We ran LDA on TaWGe2Si2 [Cm] (remark: doubtful: it includes the strain energy of another functional's geometry) and found that its alloy formation enthalpy from the Cm parent compounds WGeSi and TaGeSi is -3.458 meV atom⁻¹.